{"formula": "SmScSi", "sg": "I4/mmm", "xc": "GGA-PBEsol", "formation enthalpy [eV atom⁻¹]": -0.59}